[HSE06+SOC] In0.5Al0.5As0.9375Sb0.0625/In0.5Al0.5As0.75Sb0.25 heterojunction, pseudomorphic on InP(001): conduction band offset ΔEc (positive if lower in In0.5Al0.5As0.9375Sb0.0625) = 0.112 eV, valence band offset ΔEv (positive if lower in In0.5Al0.5As0.75Sb0.25) = -0.256 eV, calculated band gap Eg of In0.5Al0.5As0.9375Sb0.0625 = 1.27 eV, calculated band gap Eg of In0.5Al0.5As0.75Sb0.25 = 1.12 eV
[r²SCAN] a-HfO2–W3Zr interface (remark: a learned potential made the glass; this method failed a lab check: effective work function on HfO₂): effective metal work function = 3.70 eV
[a dielectric-dependent hybrid+SOC] β-Al0.75In0.5Ga0.75O3/β-Ga2O3 on β-Al0.5Ga1.5O3(010) (remark: this method failed a lab check: barrier for holes): valence band offset ΔEv (positive if lower in β-Ga2O3) = 0.119 eV
[r2SCAN+rVV10] P63/mmc Ti2AlN(0001) on Fm-3m Li3Sb(110), fit 4 (remark: this method failed a lab check: work of separation): work of separation = 2.17 J/m2
[r2SCAN+rVV10 with HSE06 band edges] tetragonal Ba3In2O6 (001) on top of cubic barium selenide (100): valence band offset ΔEv (positive if lower in BaSe) = -0.904 eV, conduction band offset ΔEc (positive if lower in BaSe) = -1.46 eV
[r2SCAN+rVV10 with HSE06 band edges] hexagonal molybdenum disulfide (0001) on top of orthorhombic Bi2Al4O9 (100), lattice match 2: valence band offset ΔEv (positive if lower in Bi2Al4O9) = 0.168 eV, conduction band offset ΔEc (positive if lower in Bi2Al4O9) = -2.25 eV
[r2SCAN+rVV10] film of cubic barium zirconate (100) on cubic SiC2N4 (100): shortest film–substrate distance = 1.62 Å
[r²SCAN] WC on CdTe(001): γ_int = 2.76 J/m2
[r²SCAN] (111) monoclinic LiBaAlF6 surface (P2_1/c): ionization potential = 7.75 eV
[r2SCAN+rVV10 with HSE06 band edges] trigonal SrMg2N2 (0001) on top of cubic boron phosphide (111)A, lattice match 3: valence band offset ΔEv (positive if lower in BP) = -1.80 eV, conduction band offset ΔEc (positive if lower in BP) = -0.804 eV
[r²SCAN] ScHf5N6 (C2/m): volume per atom = 11.5 Å³ per atom
[r2SCAN+rVV10 with HSE06 band edges] cubic LaMg2 (111)/orthorhombic tantalum(V) nitride (001) contact (remark: this method failed a lab check: a barrier's change between two metals on one substrate): barrier height ΦBn = -0.0249 eV, barrier height ΦBp = 2.26 eV
[r2SCAN+rVV10 with HSE06 band edges] cubic gold (111)/cubic barium fluoride (111) contact (remark: this method failed a lab check: a barrier's change between two metals on one substrate): barrier height ΦBn = 4.32 eV, barrier height ΦBp = 4.51 eV
[r2SCAN+rVV10] film of orthorhombic copper germanide (100) on hexagonal zirconium monotelluride (10-11): shortest film–substrate distance = 2.68 Å, V_CPD = 1.62 eV
[r2SCAN+rVV10] P4/nmm LaOBr(001) on F-43m ScAuSn(100): work of separation = 0.288 J/m2, shortest film–substrate distance = 3.09 Å, interface dipole potential step ΔV = -0.395 eV
[r2SCAN+rVV10 with HSE06 band edges] Pnma MoO3(100) on P-3m1 HfS2(0001): valence band offset ΔEv (positive if lower in HfS2) = -2.31 eV, conduction band offset ΔEc (positive if lower in HfS2) = -0.956 eV
[r2SCAN+rVV10] film of orthorhombic bismuth trifluoride (100) on cubic germanium telluride (111): work of separation = 0.461 J/m2, shortest film–substrate distance = 2.32 Å, interface dipole potential step ΔV = -0.615 eV
[r2SCAN+rVV10] film of hexagonal Ba4Ta2O9 (0001) on monoclinic calcium dialuminate (11-1): shortest film–substrate distance = 1.73 Å
[r2SCAN+rVV10] film of tetragonal Ba3In2O6 (001) on cubic Li2AgSb (100): work of separation = 1.08 J/m2, shortest film–substrate distance = 1.77 Å, interface dipole potential step ΔV = -0.762 eV
[r2SCAN+rVV10] film of hexagonal zirconium (10-11) on tetragonal zirconium silicate (100) (remark: this method failed a lab check: work of separation): work of separation = 1.81 J/m2
[r2SCAN+rVV10] interface between rhodium (001) and Ca-terminated calcium zirconate (010) (orthorhombic perovskite structure): equilibrium interfacial distance d0 = 2.29 Å
[r2SCAN+rVV10] film of cubic dysprosium dihydride (111) on cubic yttrium dihydride (111), lattice match 2: work of separation = 0.943 J/m2, shortest film–substrate distance = 2.26 Å, V_CPD = 0.0352 eV
[r2SCAN+rVV10 with HSE06 band edges] GaS on TiNBr: conduction band offset ΔEc (positive if lower in TiNBr) = 1.84 eV
[r2SCAN+rVV10] interface between CuZn (110) and MoN-terminated molybdenum mononitride (11−20) (δ-MoN structure): work of separation = 2.54 J/m2, metal–substrate work of adhesion Wa (not exceeding 2σ_metal) = 2.54 J/m2, θc = 54.9 deg, equilibrium interfacial distance d0 = 2.16 Å
[r2SCAN+rVV10] film of tetragonal InGaP2 (100) [zincblende (110)] on tetragonal InGaAs2 (100) [zincblende (110)]: work of separation = 1.70 J/m2, shortest film–substrate distance = 2.38 Å, interface dipole potential step ΔV = 0.115 eV
[r2SCAN+rVV10] film of triclinic In4Sn3O12 (01-1) on hexagonal molybdenum ditelluride (0001): work of separation = 0.558 J/m2, shortest film–substrate distance = 3.14 Å, interface dipole potential step ΔV = 0.593 eV
[r2SCAN+rVV10] Fm-3m NbN(100) on P-4m2 Si3Ge(112) [diamond structure (110)] (remark: this method failed a lab check: work of separation): work of separation = 1.90 J/m2
[r2SCAN+rVV10 with HSE06 band edges] Im-3m W(100) on P212121 BaGeO3(001) (remark: this method failed a lab check: a barrier's change between two metals on one substrate): barrier height ΦBn = 0.605 eV, barrier height ΦBp = 4.90 eV
[a dielectric-dependent hybrid+SOC] lanthanum scandate/barium stannate heterojunction, pseudomorphic on Ba0.5Pb0.5SnO3(001): valence band offset ΔEv (positive if lower in BaSnO3) = 0.463 eV, calculated band gap Eg of LaScO3 = 6.10 eV, calculated band gap Eg of BaSnO3 = 3.18 eV
[r2SCAN+rVV10 with HSE06 band edges] orthorhombic Sr2PdO3 (001) on top of cubic indium phosphide (110): valence band offset ΔEv (positive if lower in InP) = -0.786 eV, conduction band offset ΔEc (positive if lower in InP) = -0.138 eV
[r2SCAN+rVV10] interface between indium (101) and niobium pentoxide (100) (B-type pentoxide structure) (remark: this method failed a lab check: a work of adhesion's change between two substrates): work of separation = 0.620 J/m2, metal–substrate work of adhesion Wa (not exceeding 2σ_metal) = 0.623 J/m2, θc = 78.2 deg
[r²SCAN] Ba3Sn2O7 (I4/mmm): density ρ = 6.81 g/cm3, energy relative to competing phases = -1 meV per atom, cohesive energy (E_coh) = 5.26 eV per atom